First-principles data

rock salt sodium bromide (Fm-3m), (110) surface plane, 16.7-Å-thick slab by r2SCAN (remark: doubtful: it includes the strain energy of another functional's geometry) => surface formation energy 0.32 J m⁻²; vs measured: NaBr (Fm-3m): surface energy 0.178 J/m² ((001) face, extrapolated to 0 K, cleavage or contact angle)
SnTiSe4, In substituting for Sn in a sheet, 25% In by rSCAN => DOS within ~0.4 eV of EF 0.265 states/eV per atom
Pb6S3SeTe2 (C2/m), (100) surface plane, 13.2-Å-thick slab by PBE => EA 3.73 eV
InBAlAs3 (Imm2), (100) surface, 5.7 Å film by HSE06 => WF 4.55 eV
SnSiO4 (P-421m), (100) surface, 6.8 Å film by rigid-ion Morse (force field) => surface formation energy 1.56 J m⁻²
ordered Sn0.25Si0.75O2 (C2/m) by GW (G0W0@PBE) => calculated band gap 5.43 eV
Bi4Sb2Te9 (C2/m), sheet, 2 layers by rVV10 => ionisation energy 5.15 eV
ZrTi2N3 (I4/mmm), (110) surface plane, 8.7-Å-thick slab by PBE => WF 2.20 eV
Au5Ag (C2/m), (100) surface plane, 21.5-Å-thick slab by WC => calculated band gap 0.00 eV
ordered AlAs0.5Sb0.5 (R3m), (11-20) surface plane, 8.4-Å-thick slab by LDA (remark: doubtful: it includes the strain energy of another functional's geometry) => surface formation energy 0.76 J m⁻²
Si2CGe (R3m), neutral antisite C on the Ge sublattice (CGe), 28-atom host supercell by GFN1-xTB (tight binding) => DOS within ~0.4 eV of EF 0.344 states/eV per atom
Cu3Sn (P63/mmc), Sn-site Cd (CdSn), sublattice concentration 1/6 by r2SCAN (remark: doubtful) => energy of substitution 0.15 eV
elemental ruthenium (Ru), slab cut parallel to the (111) plane, thickness ≈ 11 Å, Rh substituted for the outermost Ru by PBE => DOS within ~0.2 eV of EF 1.355 states/eV per atom
ordered Ga0.75Al0.25P (P-4m2), neutral antisite P on the Ga sublattice (PGa) (site 2 of 2), 32-atom host supercell by PBE (remark: doubtful) => cell spin magnetic moment 0.222 Bohr magnetons, maximum local spin moment 0.028 Bohr magnetons
Ti3SnS8, ultrathin sheet by PBEsol => WF 6.15 eV
Li2MnN2 (P-3m1) by PBE0 => calculated largest spacing between adjacent energy levels near the Fermi level 2.719 eV, calculated energy separation between the highest filled and lowest empty states 2.719 eV, maximum local spin moment 3.137 Bohr magnetons
indium(II) selenide (InSe) (R3m), ultrathin sheet, 3-layer by r2SCAN+D4 => ionisation energy 5.75 eV
In5AlN6 (P31m), (10-10) surface, 15.6 Å film by HSE06@PBE => calculated band gap 1.35 eV
Ga2AlP3 (P3m1), neutral Ga vacancy defect (VGa) (site 3 of 4), 48-atom cell, μi = μi(pure element) by PBEsol (remark: doubtful) => energy of formation 4.21 eV
PtTe2 (P-3m1), neutral Te interstitial, 27-atom cell by r2SCAN => DOS within ~0.4 eV of EF 0.417 states/eV per atom
ordered Ga0.75Al0.25N (P3m1), (11-20) surface plane, 4.7-Å-thick slab by HSE06@PBE => EA 3.70 eV
zinc(II) chloride (ZnCl2) (P42/nmc), ultrathin sheet, 2-layer by HSE06@PBE => calculated band gap 5.52 eV
HfTi3O8 (I-42m) by PBE0 (remark: doubtful: it includes the strain energy of another functional's geometry) => ΔH_mix relative to HfO2 (P42/nmc) and TiO2 (P42/nmc) -10.69 meV per atom
rutile-type tungsten(IV) oxide, (001) surface plane, 5.3-Å-thick slab by LDA => DOS within ~0.2 eV of EF 0.173 states/eV per atom
ordered Cd0.5Zn0.5Te (P-4m2), neutral Zn vacancy defect (VZn), 32-atom cell, μi = μi(pure element) by LDA (remark: doubtful: it includes the strain energy of another functional's geometry) => energy of formation 2.11 eV
DyFe2Ge2 (I4/mmm), (100) surface, 4.0 Å film by PBE => DOS within ~0.2 eV of EF 1.778 states/eV per atom, spin polarisation of the electronic states near the Fermi level -60.45 %, maximum local spin moment 4.432 Bohr magnetons
ordered K2Se2.5S0.5 (Cm) by r2SCAN+D3(BJ) (remark: doubtful) => ⟨ε∞⟩ 5.105, n∞ (orientational average) 2.260
Ti8N5 (P-4m2), neutral C in an interstitial position (C_i), 26-atom host supercell by LDA => DOS within ~0.4 eV of EF 0.551 states/eV per atom
MnPtTe2 (P-3m1), (10-10) surface, 3.7 Å film by PBE => maximum local spin moment 4.338 Bohr magnetons
MnNbP2 (P-3m1) by PBE => magnetization M 0.49 μ_B/atom
BaSc4Si3 (P4/mmm), Sc-site Mn (MnSc), with 6.25% manganese by PBE => a 4.580 Å, c-axis lattice parameter 8.983 Å, average nearest-neighbor distance at the 9-coordinate dopant site 2.964 Å, ΔV/V (per-atom volumes) -1.214 %
Ru2Fe2PdNi3 (P4mm) by MACE-MPA-0 (machine-learned potential) => formation energy from the elements 0.10 eV atom⁻¹